Simulation summary

Formula, Symmetry, System, Method, Result
Pb(SeO₃)₂, P2₁/c, electron carriers, r2SCAN + spin-orbit coupling, (PF/τ)_max (300 K) 8.8 ×10¹⁰ W/(m K² s); (PF/τ)_max (600 K) 23 ×10¹⁰ W/(m K² s); (PF/τ)_max (900 K) 37 ×10¹⁰ W/(m K² s)
La₂TeS₂, P3̄m1, -, r2SCAN+rVV10, root-mean-square displacement of La along one axis at 0 K 0.037 Å; root-mean-square displacement of Te along one axis at 0 K 0.040 Å; root-mean-square displacement of S along one axis at 0 K 0.052 Å
ZnAlON, Pca2₁, electron carriers, HSE06 + spin-orbit coupling, thermopower S with 1e+18 carriers/cm³ at 600 K -426 μV/K; thermopower S with 1e+19 carriers/cm³ at 600 K -234 μV/K; thermopower S with 1e+20 carriers/cm³ at 600 K -82 μV/K
Ca₆HfO₈, Fm3̄m, electron carriers, r2SCAN + spin-orbit coupling, thermopower S with 1e+18 carriers/cm³ at 600 K -647 μV/K; thermopower S with 1e+19 carriers/cm³ at 600 K -450 μV/K; thermopower S with 1e+20 carriers/cm³ at 600 K -257 μV/K; thermopower S with 1e+21 carriers/cm³ at 600 K -96 μV/K
Ba₄PdP₂, I4̄2d, -, r2SCAN+rVV10 and r2SCAN, most intense Raman peak 115 cm⁻¹; percentage of the total Raman spectral area in the strongest line 43; Raman efficiency (strongest line) 12000 ×10⁻⁹ per cm per sr; total Raman scattering efficiency S 27000 ×10⁻⁹ per cm per sr; directionally averaged high-frequency permittivity 11.10
Sr₃Ga₂N₄, C2/c, -, DFT (r2SCAN), first moment of the normalized strontium partial phonon density of states 135 cm⁻¹; first moment of the normalized gallium partial phonon density of states 223 cm⁻¹; first moment of the normalized nitrogen partial phonon density of states 425 cm⁻¹
Cu₂ZnO₄, I4₁/amd, temperature: 600 K, DFT (r2SCAN), "a-axis κph within one 100 nm crystallite 12 W/(m·K); intragrain lattice thermal conductivity along b for a grain size of 100 nm 12 W/(m·K); single-grain lattice thermal conductivity κl (c axis, 100 nm grain) 2.0 W/(m·K)"
GeNb₂O₆, R3, -, DFT (r2SCAN), most intense Raman peak 670 cm⁻¹; percentage of the total Raman spectral area in the strongest line 39; Raman efficiency (strongest line) 2300 ×10⁻⁹ per cm per sr; total Raman scattering efficiency S 6000 ×10⁻⁹ per cm per sr; directionally averaged high-frequency permittivity 5.21
La4MnOS6, P63mc, -, DFT (r2SCAN), average on-site force constant of La 130 N/m; average on-site force constant of Mn 67 N/m; average on-site force constant of O 120 N/m; average on-site force constant of S 89 N/m
ordered W₀.₅Mo₀.₅S₂, P6̄m2, -, r2SCAN+rVV10, first moment of the normalized tungsten partial phonon density of states 177 cm⁻¹; first moment of the normalized molybdenum partial phonon density of states 247 cm⁻¹; first moment of the normalized sulfur partial phonon density of states 330 cm⁻¹
cadmium telluromolybdate, P4̄2₁m, electron carriers, HSE06 + spin-orbit coupling, (PF/τ)_max (300 K) 26 ×10¹⁰ W/(m K² s); (PF/τ)_max (600 K) 48 ×10¹⁰ W/(m K² s); (PF/τ)_max (900 K) 60 ×10¹⁰ W/(m K² s)
gadolinium scandate, R3̄, temperature: 600 K, DFT (r2SCAN), cubic anharmonicity of the forces at classical thermal amplitudes as a percentage of the harmonic term 20; percentage contribution of four-phonon processes to the scattering of heat-carrying phonons 7; tunnelling contribution as a percentage of thermal conductivity 16
La4As2O3S6, Iba2, -, DFT (r2SCAN), highest LO frequency of the IR-active modes 503 cm⁻¹
Cs₂B₁₂Br₁₂, R3̄, -, r2SCAN and r2SCAN+rVV10, static dielectric constant ε0 4
MgCrSF5, P-1, -, r2SCAN+U, average volume per atom 14 Å³/atom
VP2, C2/m, electrons, HSE06 + spin-orbit coupling, thermopower S with 1e+18 carriers/cm³ at 300 K -5 μV/K; thermopower S with 1e+19 carriers/cm³ at 300 K -6 μV/K; thermopower S with 1e+20 carriers/cm³ at 300 K -18 μV/K; thermopower S with 1e+21 carriers/cm³ at 300 K -26 μV/K